Computed values

Formula, Symmetry, Method, Result
Mn3Cu2O8, C2, r²SCAN+U, field gradient Vzz (Cu) -16.6 ×10²¹ V/m²; field gradient's asymmetry (Cu) 0.33; quadrupole coupling size (Cu) 88.3 MHz; highest NQR line (Cu) 44.9 MHz
Au2AgPdLa4, R-3m, r²SCAN, field gradient Vzz (Pd) 2.36 ×10²¹ V/m²; field gradient's asymmetry (Pd) 0.00; quadrupole coupling size (Pd) 37.6 MHz; highest NQR line (Pd) 11.3 MHz; field gradient Vzz (Ag) -2.67 ×10²¹ V/m²; field gradient's asymmetry (Ag) 0.00